First-principles data

r²SCAN run on monoclinic silver hexafluoroaluminate (space group C2/m, #12) finished: rigidity modulus = 15.3 GPa, elastic modulus (E) = 42.8 GPa, Poisson ratio = 0.40, crystallographic density D_x = 5.99 g cm⁻³, hydrostatic bulk modulus = 62.1 GPa, universal anisotropy factor A_U = 3.9
r²SCAN run on La2NiPt4As3 (space group P-4m2) finished: resistivity × MFP, worst axis = 92.5 ×10⁻¹⁶ Ω m²
r2SCAN + spin-orbit coupling run on rhombohedral ScCoNi2Ga4 (space group R-3m, #166) finished: orbital moment per Co atom (M ∥ c) = 0.045 Bohr magnetons, orbital moment per Ni atom (M ∥ c) = 0.006 Bohr magnetons, local orbital moment on Co for spin quantisation along the a axis = 0.050 Bohr magnetons, local orbital moment on Ni for spin quantisation along the a axis = 0.009 Bohr magnetons
r²SCAN run on tetragonal Sc2IrCu (space group P4/mmm, #123) finished: 3d-projected electron count per Sc site in the occupied bands = 1.9, occupied Sc 3d band center relative to the Fermi level = -2.52 eV, 5d-projected electron count per Ir site in the occupied bands = 8.1, occupied Ir 5d band center relative to the Fermi level = -3.16 eV, 3d-projected electron count per Cu site in the occupied bands = 9.7, occupied Cu 3d band center relative to the Fermi level = -3.30 eV
r²SCAN run on ZnIn6Sn (space group C2/m) finished: bare conduction-electron plasma energy E_p = 8.53 eV, smallest eigenvalue of the unscreened plasma frequency tensor = 8.30 eV, energy of the lowest plasmon mode = 11.38 eV, quasi-static Q_LSPR (−ε_1/ε_2) at 633 nm = 2.1, fraction of incident sunlight absorbed by an opaque specimen = 11 %, luminous transmittance T_lum for a 10 nm thin film = 13 %
r²SCAN run on tetragonal Sc2Sn3Bi (space group I4_1/amd, #141) finished: elastic constant C11 = 110 GPa, elastic constant C12 = 65.0 GPa, elastic constant C13 = 41.6 GPa, elastic constant C33 = 89.0 GPa, elastic constant C44 = 28.3 GPa, elastic constant C66 = 52.8 GPa
r²SCAN run on triclinic CuSn(BO3)2 (space group P-1, #2) finished: hole mass 11° off the (010) normal = 3.8 mₑ, hole mass 15° off [10−1] = 10 mₑ, hole mass 9° off [101] = 22 mₑ
r²SCAN run on monoclinic LiGeF5 (space group C2/c, #15) finished: mean Bader effective charge Q_B of Li = 0.92 e, mean Bader effective charge Q_B of Ge = 2.83 e, mean Bader effective charge Q_B of F = -0.75 e
r²SCAN run on orthorhombic La12AlGe5 (space group Immm, #71) finished: Drude plasma energy ħΩ_p = 1.50 eV, root-mean-square Fermi velocity = 1.95 ×10⁵ m/s, ρλ = 46.4 ×10⁻¹⁶ Ω m², plasma frequency along the direction where it is lowest = 1.26 eV, largest principal plasma frequency = 1.64 eV, product of resistivity and electron mean free path along the most favourable axis = 39.7 ×10⁻¹⁶ Ω m²
r2SCAN+rVV10 run on Cs2ThPo3 (space group C2/m) finished: 5p-projected electron count per Cs site in the occupied bands = 6.0, centre of gravity of the occupied Cs 5p states with respect to the top of the valence band = -8.35 eV, 6d-projected electron count per Th site in the occupied bands = 2.3, centre of gravity of the occupied Th 6d states with respect to the top of the valence band = -1.72 eV, 5f-projected electron count per Th site in the occupied bands = 0.6, centre of gravity of the occupied Th 5f states with respect to the top of the valence band = -0.46 eV
r²SCAN run on cubic NaEuMnH6 (space group F-43m, #216) finished: spacing between the uppermost valence band and the next one of like spin = 0.00 eV, E_VBM − E_VBM(opposite spin) = 1.57 eV
r2SCAN+U run on MnCrO4 (space group C2/m) finished: mean Bader effective charge Q_B of Mn = 1.68 e, mean Bader effective charge Q_B of Cr = 2.21 e, mean Bader effective charge Q_B of O = -0.97 e
r²SCAN run on monoclinic FeCo3Pt (space group P2_1/m, #11) finished: Drude plasma energy ħΩ_p = 5.38 eV, root-mean-square Fermi velocity = 4.54 ×10⁵ m/s, ρλ = 10.5 ×10⁻¹⁶ Ω m², plasma frequency along the direction where it is lowest = 5.21 eV, largest principal plasma frequency = 5.60 eV, product of resistivity and electron mean free path along the most favourable axis = 7.86 ×10⁻¹⁶ Ω m²
r²SCAN run on tetragonal La3Mg2Al (space group P4/mmm, #123) finished: La 5d partial density of states at the Fermi level per eV per La atom = 1.07, La 4f partial density of states at the Fermi level per eV per La atom = 0.12, Al 3p partial density of states at the Fermi level per eV per Al atom = 0.44
r²SCAN run on Co8Ni (space group I4/mmm) finished: theoretical E_gap = 0.00 eV
r²SCAN run on monoclinic Ag3SF (space group C2/m, #12) finished: mean Bader effective charge Q_B of Ag = 0.48 e, mean Bader effective charge Q_B of S = -0.68 e, mean Bader effective charge Q_B of F = -0.77 e
r2SCAN+U run on monoclinic Ca2CoSbO6 (space group P2_1/m, #11) finished: elastic constant C11 = 252 GPa, elastic constant C12 = 105 GPa, elastic constant C13 = 111 GPa, elastic constant C22 = 310 GPa, elastic constant C23 = 108 GPa, elastic constant C33 = 265 GPa
r²SCAN run on orthorhombic SrMg4Ni (space group Pmma, #51) finished: real part ε_1 of the complex permittivity for 633 nm light = -10, absorptive part ε_2 of the complex permittivity for 633 nm light = 19
r²SCAN run on orthorhombic Mg3Ga11 (space group Immm, #71) finished: mean Bader effective charge Q_B of Mg = 1.53 e, mean Bader effective charge Q_B of Ga = -0.42 e
r2SCAN+rVV10 run on triclinic C20H36Sn2 (space group P-1, #2) finished: mean Bader basin volume V_Bader of Sn = 18.1 Å³, mean Bader basin volume V_Bader of C = 10.8 Å³, mean Bader basin volume V_Bader of H = 7.0 Å³
r2SCAN + spin-orbit coupling run on cubic V3Co3Ga2 (space group Pn-3m, #224) finished: local orbital moment on Co for spin quantisation along the a axis = 0.029 Bohr magnetons
r2SCAN+rVV10 run on orthorhombic CaLa2Bi3 (space group Immm, #71) finished: resistivity × MFP, worst axis = 35.1 ×10⁻¹⁶ Ω m²
r2SCAN+rVV10 run on hexagonal Cu2SbTe2 (space group P6_3/mmc, #194) finished: real part ε_1 of the complex permittivity for 633 nm light = -10, absorptive part ε_2 of the complex permittivity for 633 nm light = 24
r²SCAN run on YbZnSn (space group P63mc) finished: R at λ = 450 nm = 62 %, R at λ = 550 nm = 60 %, R at λ = 633 nm = 48 %, R at λ = 650 nm = 47 %